- BaMgAl2Si (Imm2), neutral missing barium atom (v(Ba)), 25 atoms per supercell: r2SCAN mean outward relaxation of the nearest neighbours around the defect -0.036 Å, maximum change in position of a host atom 0.174 Å
- CoAsO4 (110) (Imma), 4.0 Å thin film: r2SCAN conduction band minimum below the vacuum level 5.53 eV
- CaLa2Cu2O6 (I4/mmm): PBEsol heat of formation -2.36 eV atom⁻¹
- Ti4CoPd (P4/mmm), neutral Co vacancy, 24-atom cell, from the pure elements: PBEsol E_f 1.79 eV
- AlSiO3 (10-10) (P-31m), 12.3 Å thin film: PBEsol calculated band-gap energy 3.71 eV
- Cu3NbS3Se (R3m), cobalt on the copper site (Co(Cu)), 1 in every 12 substituted: TM (remark: doubtful: it includes the strain energy of another functional's geometry) ΔE_sub 0.34 eV
- InGaAl2N4 (010) (C2/m), 7.5 Å thin film: r2SCAN+D4 workfunction 4.58 eV
- Ni3Ge4 (001) (C2/m), 14.0 Å thin film: r2SCAN workfunction 4.52 eV
- BeCu2I4 (101) (I-42m), 15.8 Å thin film: r2SCAN conduction band minimum below the vacuum level 2.44 eV
- Sr5CaAs4P2 (Amm2): MACE-MPA-0 (machine-learned potential) K0 43 GPa
- TiPd2In (Fm-3m): PET-OMat-S (machine-learned potential) lowest zone-center optical phonon frequency (negative if imaginary) 78.08 cm⁻¹
- RuNi3Al4 (P4/mmm): HISS electronic density of states near the Fermi level (within about 0.2 eV) 0.218 states/eV per atom
- Be2Zn3SSe4 (Cm), (010) surface, 5.7 Å film: r2SCAN surface energy σ 0.47 J m-2
- MgZr2Sn (I4/mmm): HSEsol electronic density of states near the Fermi level (within about 0.4 eV) 0.501 states/eV per atom
- CaFePN (100) (P4/nmm), 7.3 Å thin film: PBEsol net spin moment 0.11 μB per atom
- Pd2AgSn8 (C2/m): r2SCAN heat of formation -0.05 eV atom⁻¹